{"formula": "F5KLuNa", "sg": "C222_1, #20", "xc": "HSE06", "calculated band gap Eg [eV]": 8.99}